Calculated properties

At the PBEsol (partly with r2SCAN force constants) + T-matrix and Boltzmann transport level, Sr$_{\mathrm{Si}}$ in 3C-silicon carbide (No. 216) (defect density 1e20 cm-3, +2 charge state, 2 unpaired spins, electron-phonon scattering not included) (remark: the same calculation in r2SCAN missed its lab check on dopants that give free carriers; leaves out scattering by the defect's spin or reorientation; from a small supercell, whose images affect the defect strongly) shows a mean rate of pure mass-difference scattering of phonons by defects at 2 THz of 0.41 ns⁻¹, a mean rate of pure mass-difference scattering of phonons by defects at 3 THz of 2.9 ns⁻¹, a mean rate of pure mass-difference scattering of phonons by defects at 4 THz of 17 ns⁻¹, a mean rate of pure mass-difference scattering of phonons by defects at 6 THz of 260 ns⁻¹, a mean rate of pure mass-difference scattering of phonons by defects at 8 THz of 86 ns⁻¹ and a mean rate of pure mass-difference scattering of phonons by defects at 12 THz of 55 ns⁻¹.